PBEsol run on Ba1 Ga5 Ru2 [No. 71], +0.5% (001) biaxial strain finished: density of states within about 0.2 eV of the Fermi level = 0.622 states/eV per atom, energy relative to the unstrained cell = 0.375 meV/atom, mean in-plane stress, positive in tension = 0.651 GPa
HSE06 run on Nb5Cu2 [I4/mmm] finished: theoretical band gap = 0.00 eV
r2SCAN+D3(BJ) run on CF4 [C2/c], at 8 GPa finished: lowest optical phonon at the zone centre (negative if imaginary) = 96.13 cm⁻¹
PBEsol+DMFT run on L12 PtNi3 [Pm-3m], +3.6% shear strain between [110] and [001] finished: theoretical band gap = 0.00 eV
PET-MAD-S 1.6+D3(BJ) (machine-learned potential) run on As1 Ge1 Se1 [No. 52], +3% strain applied along the [100] axis finished: energy relative to the unstrained cell = 3.566 meV/atom, uniaxial stress, positive in tension = 1.535 GPa
rev-vdW-DF2 run on Ga1 La1 Pt1 Si1 [No. 63] finished: volume = 20.7 Å³ per atom
PBE+U run on Ni7 O12 Sb1 [No. 8] finished: net moment = 0.35 μB per atom
SevenNet-0 (machine-learned potential) run on Ba3Sr3SnPb2Ge3 [C2] finished: shear modulus (Hill average) = 12.06 GPa, Young's modulus (Hill average) = 31.89 GPa, Poisson's ratio (Hill average) = 0.322, longitudinal speed of sound in a polycrystal = 2.903 km/s, transverse speed of sound in a polycrystal = 1.489 km/s, elastic Debye temperature = 150.0 K
PBEsol run on Co1 Li1 Sn1 Ti1 [No. 216], using the LiTiRhSn cell parameters finished: largest spin moment on one atom = 0.000 μB, Poisson's ratio (Hill average) = 0.244, longitudinal speed of sound in a polycrystal = 4.941 km/s, transverse speed of sound in a polycrystal = 2.874 km/s, elastic Debye temperature = 384.6 K
r2SCAN run on Ca1 Mg2 Ru1 [No. 63] finished: energy of formation = 0.02 eV per atom
PBEsol run on Cd1 Mg1 Se2 [No. 166] finished: energy of formation = -0.85 eV per atom
r2SCAN run on D022 NbAl3 [I4/mmm] finished: lattice constant a = 3.830 Å, lattice constant c = 8.570 Å, density = 4.592 g/cm³, mean distance to the nearest neighbour = 2.709 Å [experiment: a = 3.844, c = 8.605 Å (D022); NbAl3 (DO22, I4/mmm): density 4.5 g/cm³ (approximate)]